First-principles data

Calculations on the short-circuited TaC(111)/Pca2_1-HfO2(001)/TaC(111) heterostructure with each electrode terminated by its Ta plane (film: 8 cation layers, electrodes: rock-salt TaC strained to film, model: abrupt and single-domain, P reference: cubic fluorite, layer numbering: from the interface P points away from) with r²SCAN+rVV10 (remark: not checked against measurements) yield an out-of-plane polar cation–anion displacement δ_z in cation plane 2 of 0.29 Å, an out-of-plane polar cation–anion displacement δ_z in cation plane 3 of 0.31 Å, an out-of-plane polar cation–anion displacement δ_z in cation plane 4 of 0.31 Å, an out-of-plane polar cation–anion displacement δ_z in cation plane 5 of 0.32 Å, an out-of-plane polar cation–anion displacement δ_z in cation plane 6 of 0.32 Å and an out-of-plane polar cation–anion displacement δ_z in cation plane 7 of 0.32 Å.
Calculations on a vanadium-on-silicon substitution in sinoite (Si2ON2) with r²SCAN with HSE06 band edges (remark: a further charge may be stable; this method missed its lab check) yield an upper limit of the stable charge-state range of 1 e.